Task: estimate the PBEsol result for cubic ZnGaBi in F-43m.
Answer: lowest optical phonon frequency at Γ (imaginary shown as negative) 87.21 cm-1